Crystal  System  Method  Remark  Result
1T-HfSe$_{2}$ monolayer, free-standing, with one top-side Se point vacancy and one Nb atom  deposited from above, final relaxed position, 47 atoms in the periodic sheet  HSE06+rVV10 on r2SCAN+rVV10 geometries  -  HOMO energy referenced to vacuum at the atom-bearing face -5.34 eV; LUMO level, with the atom-side vacuum level as zero -4.53 eV
isolated Re atom on suspended single-layer h-BN containing a hexavacancy whose 6 edge atoms are each passivated by one H  adsorption geometry, 72-atom sheet under periodic boundary conditions  r2SCAN+rVV10  -  HOMO energy referenced to vacuum at the atom-bearing face -4.70 eV; LUMO level, with the atom-side vacuum level as zero -2.79 eV
one Rh atom on free-standing monolayer h-BN with a single B vacancy, at 2% biaxial tension  where it lands, in a periodic sheet of 71 atoms  r2SCAN+rVV10  -  HOMO energy referenced to vacuum at the atom-bearing face -5.18 eV; LUMO level, with the atom-side vacuum level as zero -2.99 eV
single Au adatom on freestanding single-layer h-BN with an B-centred tetravacancy (central B and its three neighbours removed)  adsorption geometry, 68-atom sheet under periodic boundary conditions  HSE06+rVV10 on r2SCAN+rVV10 geometries  -  HOMO energy referenced to vacuum at the atom-bearing face -4.17 eV; LUMO level, with the atom-side vacuum level as zero -2.43 eV
free-standing monolayer 1T-PtSe2 with one Pt vacancy  in a periodic sheet of 47 atoms  HSE06+rVV10 on r2SCAN+rVV10 geometries  -  highest filled level relative to the vacuum (upper face) -5.63 eV; lowest empty level relative to the vacuum (upper face) -4.49 eV
single In atom on free-standing monolayer 1H-WSe$_{2}$ with a single W vacancy  deposited from above, final relaxed position, 80 atoms in the periodic sheet  HSE06+rVV10 on r2SCAN+rVV10 geometries  -  HOMO energy referenced to vacuum at the atom-bearing face -5.09 eV; LUMO level, with the atom-side vacuum level as zero -4.37 eV
one Na adatom on freestanding perfect 1H-MoS$_{2}$ monolayer with the in-plane lattice expanded by 2% biaxially  adsorption geometry, 81-atom sheet under periodic boundary conditions  HSE06+rVV10 on r2SCAN+rVV10 geometries  the spin state depends on the k-mesh  HOMO energy referenced to vacuum at the atom-bearing face -4.15 eV; LUMO level, with the atom-side vacuum level as zero -3.85 eV
Ir single atom on pristine 1T-phase PtSe$_{2}$ monolayer, free-standing  adsorption geometry, 48-atom sheet under periodic boundary conditions  r2SCAN+rVV10  -  HOMO energy referenced to vacuum at the atom-bearing face -5.34 eV; LUMO level, with the atom-side vacuum level as zero -5.14 eV
one Co atom on free-standing pristine monolayer 1T-PtSe2  where it lands, in a periodic sheet of 48 atoms  HSE06+rVV10 on r2SCAN+rVV10 geometries  the spin state depends on the k-mesh  HOMO energy referenced to vacuum at the atom-bearing face -4.66 eV; LUMO level, with the atom-side vacuum level as zero -4.23 eV
single Sb adatom on freestanding single-layer h-BN with an B-centred tetravacancy (central B and its three neighbours removed)  adsorption geometry, 68-atom sheet under periodic boundary conditions  r2SCAN+rVV10  -  HOMO energy referenced to vacuum at the atom-bearing face -4.92 eV; LUMO level, with the atom-side vacuum level as zero -3.49 eV
single Cd adatom on a free-standing pristine hexagonal SiO$_{2}$ bilayer  adsorption geometry, 84-atom sheet under periodic boundary conditions  HSE06+rVV10 on r2SCAN+rVV10 geometries  -  HOMO energy referenced to vacuum at the atom-bearing face -5.84 eV; LUMO level, with the atom-side vacuum level as zero -2.30 eV
free-standing pristine h-BN monolayer with one Ru adatom  adsorption geometry, 72-atom sheet under periodic boundary conditions  HSE06+rVV10 on r2SCAN+rVV10 geometries  -  HOMO energy referenced to vacuum at the atom-bearing face -4.75 eV; LUMO level, with the atom-side vacuum level as zero -2.45 eV
isolated Nb atom on a suspended pristine 1H-MoS$_{2}$ monolayer  adsorption geometry, 81-atom sheet under periodic boundary conditions  r2SCAN+rVV10  -  HOMO energy referenced to vacuum at the atom-bearing face -4.54 eV; LUMO level, with the atom-side vacuum level as zero -3.90 eV
one Fe atom on free-standing monolayer 1H-MoS2 with two neighbouring S vacancies in the upper face  where it lands from above, in a periodic sheet of 79 atoms  HSE06+rVV10 on r2SCAN+rVV10 geometries  -  HOMO energy referenced to vacuum at the atom-bearing face -5.55 eV; LUMO level, with the atom-side vacuum level as zero -4.63 eV
one Y atom on free-standing pristine monolayer 1T-PtS2  where it lands, in a periodic sheet of 48 atoms  HSE06+rVV10 on r2SCAN+rVV10 geometries  -  HOMO energy referenced to vacuum at the atom-bearing face -5.27 eV; LUMO level, with the atom-side vacuum level as zero -4.20 eV
one Pd atom on unsupported 1H-MoS$_{2}$ monolayer at 6% biaxial tensile strain with a closest pair of S vacancies split between the two faces  adsorption geometry, 79-atom sheet under periodic boundary conditions  HSE06+rVV10 on r2SCAN+rVV10 geometries  -  HOMO energy referenced to vacuum at the atom-bearing face -6.01 eV; LUMO level, with the atom-side vacuum level as zero -5.39 eV
one Ru atom on free-standing monolayer 1H-WSe2 with one Se vacancy in the upper face  where it lands from above, in a periodic sheet of 80 atoms  HSE06+rVV10 on r2SCAN+rVV10 geometries  -  HOMO energy referenced to vacuum at the atom-bearing face -5.29 eV; LUMO level, with the atom-side vacuum level as zero -3.48 eV
one Pt atom on free-standing monolayer 1H-MoS2 with one S vacancy in the upper face, at 6% biaxial tension  where it lands from above, in a periodic sheet of 80 atoms  r2SCAN+rVV10  -  HOMO energy referenced to vacuum at the atom-bearing face -5.69 eV; LUMO level, with the atom-side vacuum level as zero -5.21 eV
one Sn atom on free-standing monolayer 1T-HfS2 with one S vacancy in the upper face  where it lands from above, in a periodic sheet of 47 atoms  HSE06+rVV10 on r2SCAN+rVV10 geometries  the spin state depends on the k-mesh  HOMO energy referenced to vacuum at the atom-bearing face -4.99 eV; LUMO level, with the atom-side vacuum level as zero -4.70 eV
Mo single atom on pristine 1T-phase HfSe$_{2}$ monolayer, free-standing  adsorption geometry, 48-atom sheet under periodic boundary conditions  r2SCAN+rVV10  -  HOMO energy referenced to vacuum at the atom-bearing face -5.52 eV; LUMO level, with the atom-side vacuum level as zero -4.53 eV
Ga on free-standing 1L h-BN with a V_B whose 3 under-coordinated rim atoms are replaced by O  adsorption geometry, 71-atom sheet under periodic boundary conditions  r2SCAN+rVV10  -  HOMO energy referenced to vacuum at the atom-bearing face -2.72 eV; LUMO level, with the atom-side vacuum level as zero -1.89 eV
one manganese atom on an unsupported 1H-WS$_{2}$ monolayer with two neighbouring columns of sulfur removed  adsorption geometry, 77-atom sheet under periodic boundary conditions  HSE06+rVV10 on r2SCAN+rVV10 geometries  -  HOMO energy referenced to vacuum at the atom-bearing face -5.57 eV; LUMO level, with the atom-side vacuum level as zero -4.47 eV
one lithium atom on an unsupported 1H-phase MoTe$_{2}$ monolayer with one tellurium vacancy on the upper side  deposited from above, final relaxed position, 62 atoms in the periodic sheet  HSE06+rVV10 on r2SCAN+rVV10 geometries  -  HOMO energy referenced to vacuum at the atom-bearing face -5.04 eV; LUMO level, with the atom-side vacuum level as zero -3.91 eV
Co on free-standing 1L h-BN with a V_B whose 3 under-coordinated rim atoms are replaced by O  adsorption geometry, 71-atom sheet under periodic boundary conditions  HSE06+rVV10 on r2SCAN+rVV10 geometries  -  HOMO energy referenced to vacuum at the atom-bearing face -3.46 eV; LUMO level, with the atom-side vacuum level as zero -1.69 eV